Compound, Space group, Case, measured, Theory, Shear modulus [GPa], Young's modulus [GPa]
CoAl2O4, Fd-3m, -, "Young's modulus = 285 GPa (ceramic, 298 K, extrapolated to zero porosity)", r²SCAN, 98.6, 256
LaIr2AlSi, I4mm, -, -, GGA-PBE, 81.2, 203
SrBe3O4, P-62c, -, -, GGA-PBE, 78, 196
InS, R-3m, -, -, r²SCAN+rVV10, 22.9, 60.4
YFe2Si2, I4/mmm, -, -, r²SCAN, 73, 184
LiSi, I4_1/a, -, -, r²SCAN, 41, 98
Ag2ZrF8, C2/m, -, -, r²SCAN, 11, 29
CrIr3ZnGa, P4/nmm, -, -, r²SCAN, 100, 264
Ni5ZnGaGe, Pmm2, -, -, r²SCAN, 50, 138
Ba2ZnN2, I4/mmm, -, -, r²SCAN+rVV10, 25, 67
V2Os3Be, P-3m1, no spin, -, r²SCAN, 159, 406
MgPdF6, P-1, -, -, r²SCAN+rVV10, 20.6, 51.8